First-principles data

At the PET-MAD-S 1.6 (machine-learned potential) level, CNNbTa (space group P3m1) shows a ΔE_f of -0.53 eV atom⁻¹.
According to PBEsol, ScInSi2O7 (space group C2) has a ΔE_f of -2.81 eV atom⁻¹.
According to PBE, AgLiNbO6Ta (space group R3) has a ΔE_f of -2.29 eV atom⁻¹.
According to r²SCAN, H4NiZn2 (space group Cmmm) has a ΔE_f of 0.15 eV atom⁻¹.
According to PET-OMat-S (machine-learned potential), AuMnSn (space group F-43m) has a ΔE_f of -0.08 eV atom⁻¹.
At the r²SCAN level, NaS2Y (space group R-3m) shows a ΔE_f of -2.18 eV atom⁻¹.
At the PBEsol level, Ir4NiSi10 (space group I4/m) shows a ΔE_f of -0.55 eV atom⁻¹.
According to revTPSS, hexagonal Si2W has a ΔE_f of -0.44 eV atom⁻¹. Experimentally, Si2W (tetragonal, I4/mmm) has a formation enthalpy of -22.4 kcal/mol, or -0.324 eV/atom.
According to PBE+D3, CdO4Pb3 (space group P4mm) (remark: doubtful: it includes the strain energy of another functional's geometry) has a ΔE_f of -1.03 eV atom⁻¹.
At the WC level, I5Mg4P (space group P-62m) shows a ΔE_f of -0.97 eV atom⁻¹.
According to LDA, Ge5SnV4 (space group Imm2) (remark: doubtful: it includes the strain energy of another functional's geometry) has a ΔE_f of 0.10 eV atom⁻¹.
At the r²SCAN level, Ba2Bi4MnRu (space group I-4m2) (remark: doubtful: it includes the strain energy of another functional's geometry) shows a ΔE_f of -0.17 eV atom⁻¹.
At the LDA level, CdPbSTe (space group R3m) (remark: doubtful: it includes the strain energy of another functional's geometry) shows a ΔE_f of -0.41 eV atom⁻¹.
According to SevenNet-l3i5 (machine-learned potential), cubic CTi has a ΔE_f of -0.91 eV atom⁻¹. Measurements on it find a formation enthalpy of -184.1 kJ/mol (NaCl type, 298 K).
According to r²SCAN, C2N3Ta3Zr2 (space group I4mm) (remark: doubtful: it includes the strain energy of another functional's geometry) has a ΔE_f of -1.17 eV atom⁻¹.
According to PBE, Fe4Ge4Tm3 (space group Immm) has a ΔE_f of -0.50 eV atom⁻¹.
At the LDA level, ScZn4 (space group I4/mmm) shows a ΔE_f of -0.20 eV atom⁻¹.
According to LDA, AlAs4GaIn2 (space group R3m) (remark: doubtful: it includes the strain energy of another functional's geometry) has a ΔE_f of -0.27 eV atom⁻¹.
According to rev-vdW-DF2, GeSe4W (space group P2/m) has a ΔE_f of -0.24 eV atom⁻¹.
At the PBE+D3(BJ) level, BiSb3SeTe5 (space group Cm) shows a ΔE_f of -0.12 eV atom⁻¹.
According to PET-OMat-S+D3(BJ) (machine-learned potential), GaInSeTe (space group R3m) has a ΔE_f of -0.40 eV atom⁻¹.
According to PBE, CaF3Li (space group Cmcm) has a ΔE_f of -3.35 eV atom⁻¹.
According to r2SCAN+rVV10, C2Ge2PbSi3 (space group P3m1) (remark: doubtful: it includes the strain energy of another functional's geometry) has a ΔE_f of 0.24 eV atom⁻¹.
According to SCAN, K2NbO6Ta (space group Pm) (remark: doubtful: it includes the strain energy of another functional's geometry) has a ΔE_f of -2.83 eV atom⁻¹.